Simulation summary

lithium strontium mercury fluoride LiSrHg2F8 (P-1, no. 2) by r2SCAN => formation energy -2.4 eV/atom
Ta8Au (I4/mmm) by r2SCAN => formation energy -0.1 eV/atom
KIrTeO6 (Imma, no. 74) by r2SCAN => formation energy -1.2 eV/atom
calcium rhodium carbide Ca3RhC4 (C2/m, no. 12) by r2SCAN => formation energy -0.3 eV/atom
epsilon-VO(PO4) (Cc, no. 9) by r2SCAN => formation energy -2.4 eV/atom; vs expt.: VO(PO4) (phase not stated): formation enthalpy -1658.5 kJ/mol (298 K)
CaAu4Zn2Sn (R-3m) by r2SCAN => formation energy -0.3 eV/atom
nickel protactinium oxide Ni3PaO6 (R3, no. 146) by r2SCAN+U => formation energy -2.0 eV/atom
RhPt5 intermetallic (Cmmm, no. 65) by r2SCAN => formation energy 0.0 eV/atom
CePdBi (F-43m) by r2SCAN+rVV10 => formation energy -1.0 eV/atom
MgAu2Zn6 intermetallic (C2/m, no. 12) by r2SCAN => formation energy -0.2 eV/atom
calcium copper silicide Ca2Cu3Si (Cm, no. 8) by r2SCAN => formation energy -0.3 eV/atom
platinum aluminum silicide Pt4AlSi3 (Pm, no. 6) by r2SCAN => formation energy -0.8 eV/atom
cesium dysprosium scandium telluride Cs3Dy2ScTe6 (C2/m, no. 12) by r2SCAN+rVV10 => formation energy -1.6 eV/atom
zirconium iron silicide Zr2Fe3Si4 (Cmce, no. 64) by r2SCAN => formation energy -0.6 eV/atom
Ca3Ag9Al2 intermetallic (Immm, no. 71) by r2SCAN => formation energy -0.2 eV/atom
potassium dysprosium scandium telluride K3DySc2Te6 (C2/m, no. 12) by r2SCAN+rVV10 => formation energy -1.5 eV/atom